GeSi2N4 (010) surface (#11), 7.5 Å film by WC => electron affinity 4.9 eV
NbWS3Se (#8), two-dimensional (2D) nanosheet, 1 layer by DFT-LDA (remark: doubtful) => work function 5.9 eV
CsKH2 (#166), substitutional Sr on the Cs site (Sr_{Cs}), 1 in 7 by PBE+D3 (remark: doubtful: the k-mesh, or the interpolation on it, may be too coarse) => net spin moment of the cell 0.000 μB, largest spin moment on one atom 0.000 μB
TiMoS4 (#187), neutral S vacancy defect (Vac_{S}) (next to 3 Mo), 24-atom cell by r2SCAN+D3(BJ) => density of states within about 0.4 eV of the Fermi level 0.286 states/eV per atom
NaAgPdH4 (I-4m2) by DFT (PBEsol) => volume 11 Å³/atom
InGaSSe (#187) by PBE+D3(BJ) => calculated widest gap near the Fermi level 0.580 eV, calculated gap between filled and empty levels 0.580 eV
W2Se3S (#8) by r2SCAN+rVV10 => calculated widest gap near the Fermi level 1.140 eV, calculated gap between filled and empty levels 1.140 eV
Zn4SSe2Te (11-20) surface (#156), 10.0 Å film by DFT-LDA (remark: doubtful: it includes the strain energy of another functional's geometry) => surface energy 0.4 J/m2
Bi2Te3 (#166), two-dimensional (2D) nanosheet, 1 layer by PBE+D3(BJ) => electron affinity 4.3 eV; vs measured: Bi2Te3 (R-3m): electron affinity 5.2 eV
ScInAlN3 (#9), substitutional Sn on the Al site (Sn_{Al}), 1 in 6 by revPBE => calculated widest gap near the Fermi level 2.170 eV, calculated gap between filled and empty levels 0.000 eV
Fe2PCl (P4mm) by r2SCAN+rVV10 (remark: doubtful) => density of states within about 0.2 eV of the Fermi level 0.602 states/eV per atom, mean Fermi velocity 2.746 10⁵ m/s
InP, (110)-cut slab, about 8 Å thick, with As for the outermost P by HSE06@PBE => ionization energy 5.3 eV
CoNiGeSi (100) surface (#4), 9.2 Å film by SevenNet-0 (machine-learned potential) => surface energy 0.9 J/m2
CdZrN2 (10-10) surface (#166), 3.8 Å film by HSE06@PBE => calculated band gap 1.0 eV
double perovskite LiLa2RuO6 (010) surface, 8.7 Å film by DFT (PBE) (remark: not the ground state) => electron affinity 4.4 eV
PbHgSe2 (#160), two-dimensional (2D) nanosheet, 2 layers by r2SCAN+D3(BJ) => cleavage energy 0.3 J/m2
Ta2O5 (Pmmn), (010) surface, 13.1 Å film by DFT (PBE) => electron affinity 4.5 eV; vs measured: Ta2O5 (phase not stated): electron affinity 3.2 eV
V2CSi (R-3m), (11-20) surface, 5.7 Å film by DFT (PBE) => calculated band gap 0.0 eV
MgCdZn2SeTe3 (#6) by r2SCAN+rVV10 (remark: doubtful: it includes the strain energy of another functional's geometry) => energy of formation -0.7 eV/atom
Li6VBr7Cl (I4mm) by r2SCAN meta-GGA => density 3.586 g/cm³, mean distance to the nearest neighbour 2.646 Å, lattice constant a 7.638 Å, lattice constant c 10.91 Å, mean distance from Cl to its 5 nearest neighbours 2.628 Å, mean distance from Br to its 5 nearest neighbours 2.707 Å
HfTaSi (010) surface (#62), 7.2 Å film by DFT (PBEsol) => density of states within about 0.2 eV of the Fermi level 0.786 states/eV per atom
W2CrMoO12 (#8) by rVV10 => energy of formation -2.1 eV/atom
Ca2Mg4AsBi3 (P3m1) by PBEsol0 => calculated widest gap near the Fermi level 1.645 eV, calculated gap between filled and empty levels 1.645 eV
iridarsenite (IrAs2) (#14), (001) face, 8.5 Å film by DFT (PBE) (remark: doubtful: it includes the strain energy of another functional's geometry) => surface energy 1.2 J/m2